When the reaction MoBr4* + Si* → MoBr3* + SiBr* on Si-terminated Mo3Si(110) is calculated with harmonic transition-state theory on optB88-vdW//rev-vdW-DF2 (remark: the same calculation in rev-vdW-DF2 missed its lab check on barriers; the saddle has no imaginary mode on a rigid slab; the barrier may be too low, as DFT didn't follow the whole path), the log10 of the forward rate constant in s⁻¹ (200 °C, per site at unit coverages) is 7.9, the log10 of the forward rate constant in s⁻¹ (300 °C, per site at unit coverages) is 8.8, the log10 of the forward rate constant in s⁻¹ (400 °C, per site at unit coverages) is 9.4 and the log10 of the backward rate constant in s⁻¹ (300 °C, per site at unit coverages) is 5.5. When tetrakis(dimethylamido)hafnium adsorbed on a full inhibitor layer of aniline (bound by aniline → C6H6N* + ½ H2; 4.5 per nm²) on pristine TiN(100) (lateral cell area: 1.78 nm²) is calculated with transition-state theory on r²SCAN+rVV10 (remark: not checked against measurements; its electronic state is in doubt; with estimated vibrations), the log10 of the rate constant of molecular desorption in s⁻¹ (150 °C) is 12.2. When the reaction RuO4 → RuO3* + O* at a full inhibitor layer of ethanethiol (bound by EtSH → C2H5S* + ½ H2; 6.3 per nm²) on Ru(0001) (clean surface) (in-plane cell area 1.57 nm², pressure of the gas 10 Pa) is calculated with transition-state theory on optB88-vdW//r²SCAN+rVV10 (remark: not checked against measurements; each molecule is taken to wait as the bound ion; from a constrained structure, not a true saddle; the adsorbed precursor is ionized, so this holds only at about one per cell; the inhibitors move aside, over an unknown barrier; the rate leaves out the wait in a deeper state, so may be far too fast; the top may be a constrained point on the way into the layer; with estimated vibrations), the Arrhenius activation energy of the reaction from the adsorbed state (250 °C) is 0.79 eV and the log10 of the rate constant of the reaction from the adsorbed state in s⁻¹ (250 °C) is 4.0. We ran DFT-r2SCAN on silicon (space group Fd-3m, #227) (stretched along [100] with all other stress components relaxed to a constant 8 GPa hydrostatic pressure, stress and strain in excess of their hydrostatic values) (remark: past the first instability in r2SCAN) and found that its lowest phonon frequency (over a small supercell's wavevectors without the translations, negative if imaginary, at 22.5% tensile strain) is 3.12 THz.